Within r²SCAN, MgTiPd [P4/nmm] is found to have an interband part of Im ε(ω) at a photon energy of 0.5 eV of 61, an interband part of Im ε(ω) at a photon energy of 0.75 eV of 28, an interband part of Im ε(ω) at a photon energy of 1 eV of 22, an interband part of Im ε(ω) at a photon energy of 1.25 eV of 27, an interband part of Im ε(ω) at a photon energy of 1.5 eV of 38 and an interband part of Im ε(ω) at a photon energy of 2 eV of 26.